Simulation summary

We ran DFT-PBEsol on In2AlP2As (I-4m2) (remark: doubtful) and found that its ε∞ (isotropic average) is 11.22 and its direction-averaged n(0) is 3.350.
We ran DFT-PBEsol on CsCu2Cl2I (P21/m) and found that its low-frequency dielectric constant is 6.9.
We ran DFT-r2SCAN on Al2AsP (R3m) (remark: without LO-TO splitting) and found that its ω_max(Γ) is 449 1/cm.
When Sr2Fe3O5 (Cmmm) (using the Sr2Cu3O5 cell parameters) is calculated with DFT-r2SCAN, the lowest q = 0 optical phonon frequency ν_opt (minus sign if imaginary) is 48.85 1/cm.
We ran DFT (LDA) on Fe6Al3VSi2 (Cmmm) and found that its N(E) within ~0.4 eV of EF is 0.753 states/eV per atom.
When Ge7STe6 (R-3m) (using the Sn7STe6 cell parameters) is calculated with SevenNet-0 (machine-learned potential) (remark: without LO-TO splitting), the ω_max(Γ) is 174 1/cm.
When Ta2SiGe3 (Cm) is calculated with BEEF-vdW, the N(E) within ~0.2 eV of EF is 0.282 states/eV per atom.
We ran DFT-PBEsol on Ru3NbN4 (Pm-3m) and found that its calculated band-gap energy is 0.00 eV.
When La2Pd2SiAs (P-6m2) is calculated with PET-OMAD-S (machine-learned potential) (remark: without LO-TO splitting), the ω_max(Γ) is 267 1/cm.
When ZnIn4N4S (R3m) (-1% isotropic strain within the (0001) plane) is calculated with DFT-r2SCAN, the E_strain is 2.639 meV atom⁻¹ and the half-trace of the in-plane stress tensor (compression negative) is -2.622 GPa.
We ran PET-OMat-S (machine-learned potential) on ordered Mg0.5Zn0.5S (R3m) (-1.5% isotropic strain within the (0001) plane) and found that its V/N is 21.2 Å^3/atom.
We ran DFT-PBEsol on YFe2Ga2C (P4/mmm) and found that its V/N is 13.2 Å^3/atom.
When Hf3C2O (P-3m1) is calculated with r2SCAN-L, the N(E) within ~0.2 eV of EF is 0.280 states/eV per atom.
When LaTiAu2Ga (I-4m2) is calculated with DFT-PBEsol, the V/N is 20.7 Å^3/atom.
When HfSn2S2Se4 (P3m1) is calculated with rVV10, the lowest q = 0 optical phonon frequency ν_opt (minus sign if imaginary) is 17.98 1/cm.
We ran DFT (LDA) on magnesia (P42/mnm) and found that its lowest q = 0 optical phonon frequency ν_opt (minus sign if imaginary) is 103.7 1/cm.
When CoMo3 (Immm) is calculated with DFT-r2SCAN, the N(E) within ~0.2 eV of EF is 0.746 states/eV per atom, the mean magnitude of the group velocity on the Fermi surface is 4.564 10⁵ m/s, the spin polarisation of the electronic states near the Fermi level is 6.64 % and the maximum atom-resolved spin moment is 1.852 Bohr magnetons.
We ran DFT-r2SCAN on Li4Sr3SnGeN6 (Cm) and found that its lattice constant a is 6.167 angstrom, its b is 10.40 angstrom, its c is 6.418 angstrom, its mass density is 4.572 g/cm^3, its mean nearest-neighbour distance is 2.081 angstrom and its lattice parameter β (conventional cell) is 92.70 °.
We ran LDA+SOC on NaLiTa2S4 (P-3m1) (-1.5% isotropic strain within the (0001) plane) and found that its calculated smallest valence-to-conduction band gap at the same k-point is 1.580 eV.
We ran mBEEF on Ba3Si5 (P-62m) and found that its V/N is 28.6 Å^3/atom.
We ran DFT-HSE06 on Be2SnGeAs4 (I-4) and found that its calculated band-gap energy is 1.30 eV.
We ran DFT-r2SCAN on Pb3S2Se (P4/mmm) and found that its E_form is -0.68 eV atom⁻¹.
We ran DFT-HSE06 on VWPt6 (P-6m2) and found that its lowest q = 0 optical phonon frequency ν_opt (minus sign if imaginary) is 57.79 1/cm.
When ZrNb2ReS8 (P3m1) is calculated with PBEsol+DMFT, the highest long-lived on-site d-electron moment in the paramagnetic (PM) phase is 0.276 Bohr magnetons, the largest instantaneous d-shell moment m_inst is 1.698 Bohr magnetons and the quasiparticle mass renormalization is 1.150.
We ran CAM-B3LYP on zinc orthostannate (Cmmm) and found that its calculated smallest valence-to-conduction band gap at the same k-point is 5.692 eV.
We ran WC on InGa2AsSb2 (P3m1) and found that its N(E) within ~0.2 eV of EF is 0.084 states/eV per atom.
We ran DFT-PBEsol on Cr5Al4Si (P4/mmm) and found that its bulk modulus K is 142 GPa.
We ran DFT-HSE06 on CoZnSb (F-43m) and found that its lowest q = 0 optical phonon frequency ν_opt (minus sign if imaginary) is 159.1 1/cm.
We ran MACE-MPA-0+D3(BJ) (machine-learned potential) on Cu2TlGaSe4 (I-42m) and found that its V/N is 23.5 Å^3/atom.
When TiAl4 (I4/mmm) is calculated with PET-OMAD-S (machine-learned potential), the E_form is -0.16 eV atom⁻¹.
When SnHfS2Se2 (C2) is calculated with DFT-PBEsol, the mass density is 5.296 g/cm^3, the mean nearest-neighbour distance is 2.547 angstrom, the lattice constant a is 7.313 angstrom, the b is 7.313 angstrom, the c is 7.098 angstrom and the lattice parameter β (conventional cell) is 120.9 °.
When AgCu (Pm-3m) (using the PdCu cell parameters) is calculated with HSE12s, the calculated band-gap energy is 0.00 eV.